adsorbate-free Co(0001), recoil ejection of Co from the surface, PKA: outermost Co, 9 Co-Co bonds to the surface, recoil energy 7.9 eV at polar angle 25° from the outward normal, random unblocked azimuth, 0.63 nm² cell, 0 K, single MD trajectory by r2SCAN molecular dynamics -> perpendicular kinetic energy E⊥ of Co at 104.24 fs 1.18 eV, perpendicular kinetic energy E⊥ of Co at 131.43 fs 0.70 eV, perpendicular kinetic energy E⊥ of Co at 169.38 fs 0.40 eV